Simulation summary

formula & functional & remark & Young's modulus [GPa] & average number of nearest neighbors per atom & average nearest-neighbor bond length [Å] & ΔE_form [eV per atom] & p [GPa] \\
\hline
amorphous C64B18Si18 at 2.051 g/cm³ & r2SCAN+rVV10 & a learned potential made the glass & 168.763 & 3.352 & 1.686 & 0.472 & -4.054 \\
a-Si64C9O9H18 (at.%, 1.943 g/cm3) & r2SCAN+rVV10 & a learned potential made the glass & 72.964 & 3.707 & 2.224 & -0.153 & -1.859 \\
a-C84H16 (2.665 g/cm3) & r2SCAN+rVV10 & a learned potential made the glass & 442.007 & 3.439 & 1.486 & 0.484 & 15.541 \\
a-Si76N7O7H10 (at.%, 2.179 g/cm3) & r2SCAN+rVV10 & a learned potential made the glass & 91.512 & 3.740 & 2.228 & -0.169 & -0.410 \\
a-Si74N17H9 (2.413 g/cm3) & r2SCAN+rVV10 & a learned potential made the glass & 123.464 & 3.813 & 2.176 & -0.082 & 0.198 \\
a-Si53B47 (2.292 g/cm3) & r2SCAN+rVV10 & a learned potential made the glass & 150.492 & 4.767 & 2.061 & 0.293 & -3.654 \\
a-B49N27Si18C6 (2.467 g/cm3) & r2SCAN+rVV10 & a learned potential made the glass & 227.770 & 3.957 & 1.733 & -0.300 & -1.324 \\
a-B62H21Si17 (2.170 g/cm3) & r2SCAN+rVV10 & a learned potential made the glass & 168.998 & 5.556 & 1.869 & 0.169 & 2.979 \\